Computed values

hexagonal TlMnWCl6 (P-6, hexagonal) by r²SCAN+U → calculated band gap 3.71 eV
orthorhombic Na8P2Se (Immm, orthorhombic) by DD-RSH-CAM with spin-orbit coupling → calculated band gap 1.58 eV
hexagonal TiW2B6 (P63/mmc, hexagonal) by PBE → calculated band gap 0.00 eV
monoclinic Sr2(HSO4)2(SO4) (C2/c, monoclinic) by r²SCAN+rVV10 → calculated band gap 6.35 eV